First-principles data

r²SCAN predicts that Nb8PdSi2Sb4 [I-42m] has a reflectance at a wavelength of 450 nm of 49 %, a reflectance at a wavelength of 550 nm of 53 %, a reflectance at a wavelength of 633 nm of 54 % and a reflectance at a wavelength of 650 nm of 54 %.
r²SCAN gives Sc3Sn [Pm-3m] a reflectance at a wavelength of 450 nm of 45 %, a reflectance at a wavelength of 550 nm of 43 %, a reflectance at a wavelength of 633 nm of 46 % and a reflectance at a wavelength of 650 nm of 45 %.
r²SCAN predicts that YAg8Ga4 [I4/mmm] has a reflectance at a wavelength of 450 nm of 61 %, a reflectance at a wavelength of 550 nm of 68 %, a reflectance at a wavelength of 633 nm of 71 % and a reflectance at a wavelength of 650 nm of 71 %.
r²SCAN gives Y8CuSe4S3 [R-3m] a reflectance at a wavelength of 450 nm of 23 %, a reflectance at a wavelength of 550 nm of 39 %, a reflectance at a wavelength of 633 nm of 51 % and a reflectance at a wavelength of 650 nm of 52 %.
r²SCAN predicts that Y4AlSn3 [Pmm2] has a reflectance at a wavelength of 450 nm of 45 %, a reflectance at a wavelength of 550 nm of 44 %, a reflectance at a wavelength of 633 nm of 42 % and a reflectance at a wavelength of 650 nm of 41 %.
r²SCAN gives LaPtAuSi2 [P4/nmm] a reflectance at a wavelength of 450 nm of 45 %, a reflectance at a wavelength of 550 nm of 45 %, a reflectance at a wavelength of 633 nm of 45 % and a reflectance at a wavelength of 650 nm of 44 %.
r²SCAN predicts that La3Cu2AgIn3 [P-62m] has a reflectance at a wavelength of 450 nm of 55 %, a reflectance at a wavelength of 550 nm of 61 %, a reflectance at a wavelength of 633 nm of 59 % and a reflectance at a wavelength of 650 nm of 58 %.
r²SCAN predicts that TlTe2O6 [Fd-3m] has a reflectance at a wavelength of 450 nm of 6 %, a reflectance at a wavelength of 550 nm of 1 %, a reflectance at a wavelength of 633 nm of 13 % and a reflectance at a wavelength of 650 nm of 21 %.